First-principles data

Calculations on Ga4Se3S (space group Cm) (Cm order with 44% unlike pairs) with rVV10 yield a relative energy taking the Cm atomic ordering with 39% unlike-species pairs as zero of -1.172 meV/atom.